Crystal  Symmetry  Case  Theory  Remark  Result
W3CrTa4N4  I4mm, #107  -1.5% (001) biaxial strain  MACE-MPA-0 (machine-learned potential)  -  V/N 11.9 Å³/atom
Ta3Si5C8  P3m1, #156  -  MACE-MPA-0 (machine-learned potential)  -  bulk modulus B0 180 GPa
HfZrNbSe6  R3  -  r2SCAN+D3(BJ)  -  density of states within about 0.2 eV of the Fermi energy 0.480 states/eV per atom
Ga2In2STe5  Cm, #8  (100) plane strained biaxially by +4.5%, remaining dimensions unchanged  r2SCAN  -  calculated minimum direct energy gap 0.357 eV
Zn7Ni  Fm-3m, #225  -3.6% (111) biaxial strain  r2SCAN  -  V/N 12.8 Å³/atom
C18H4F4N4S4  P-1, #2  -  rVV10  doubtful  electron effective mass 2.24 m₀
Cu3PO4  P-43m, #215  -  PBEsol+D3(BJ)  -  formation energy from the elements -0.99 eV/atom
VSnSe3Te  Cm  on the lattice of VPtSe3Te  r2SCAN+D3(BJ)  -  total magnetic moment per atom 0.24 Bohr magnetons per atom
Al2NiSc  Cmcm, #63  -  N12  -  reflectivity at 589 nm 55.80 %; refractive index at 589 nm 2.780; imaginary part of the refractive index at 589 nm 3.297; refractive index at 193 nm 1.114; imaginary part of the refractive index at 193 nm 2.410
Cu3AgSr4  Pmm2, #25  uniaxial strain ε = -0.5% along [100]  BEEF-vdW  -  density of states within about 0.2 eV of the Fermi energy 0.573 states/eV per atom
Ir3V3Ge2Si  P-62m, #189  -  PET-OMat-S (machine-learned potential)  -  lowest q = 0 optical phonon frequency ν_opt (minus sign if imaginary) 61.34 cm^-1
Ba4Bi2S  I4/mmm  -  PBEsol  -  harmonic mean of the directional hole effective masses 0.421 m₀